Computed values

formula; space group; system; functional; remark; formation energy E_f [eV]
CdHg2S3; C2; neutral S vacancy (3-fold site), 24-atom cell, from the pure elements; PET-OMat-S (machine-learned potential); doubtful: it includes the strain energy of another functional's geometry; 1.08